First-principles data

Calculations on CrCo<sub>2</sub>PdN in P4/mmm, tetragonal with r2SCAN (remark: doubtful: two programs disagree under PBEsol) yield a unit cell dimension c of 3.935 angstrom, a minimum first-shell distance around Cr of 1.967 angstrom and a maximum first-shell Cr–neighbour separation r<sub>max</sub> of 1.967 angstrom.

Calculations on C<sub>12</sub>H<sub>12</sub>Cl<sub>12</sub> in P-1, triclinic with r²SCAN+rVV10 (remark: doubtful) yield an average electron effective mass of 2.67 m₀.

Calculations on ScV2 in P6/mmm (+3% biaxial strain in the (0001) plane) with rSCAN yield an electronic density of states near the Fermi level (within about 0.2 eV) of 0.810 states/eV per atom, an average band velocity magnitude at E<sub>F</sub> of 3.179 10⁵ m/s, an E<sub>strained</sub> − E<sub>unstrained</sub> of 22.92 meV atom⁻¹ and an average in-plane normal stress (+ tensile, − compressive) of 7.160 GPa.

With r2SCAN, we obtain for Pd<sub>2</sub>CoNi<sub>4</sub> in Imm2, orthorhombic an electronic density of states near the Fermi level (within about 0.2 eV) of 1.067 states/eV per atom, a DOS spin polarization near E<sub>F</sub> of -75.53 % and a largest single-site spin moment (m<sub>max</sub>) of 2.121 μB.

With PBEsol, we obtain for Rb<sub>4</sub>CuAu<sub>3</sub>O<sub>8</sub> in Cm, monoclinic (at a pressure of 1.5 GPa) (remark: doubtful) a harmonic mean of the directional hole effective masses of 2.179 m₀.

With PBEsol, we obtain for Ti<sub>4</sub>NbMoNi<sub>2</sub> in P4/mmm, tetragonal (remark: without LO-TO splitting) a maximum zone-center phonon frequency (no LO-TO splitting) of 289 cm-1.

With r2SCAN, we obtain for HfMn<sub>2</sub>Al<sub>5</sub> in I4/mmm, tetragonal an enthalpy of formation of -0.39 eV atom⁻¹.

Calculations on Cd<sub>4</sub>Pd<sub>2</sub>GaAl in P-6m2, hexagonal ((0001) plane strained biaxially by +1.2%) with r2SCAN yield a computed E<sub>g</sub> of 0.00 eV.